Simulation summary

With DFT (PBEsol), we obtain for an yttrium substitutional on zirconium (YZr) (site 2 of 2) in HfZr₃O₈ (hafnium zirconium oxide) in Amm2 (1 of 6 replaced) a net spin moment of the cell of 0.965 μB and a largest spin moment on one atom of 0.077 μB.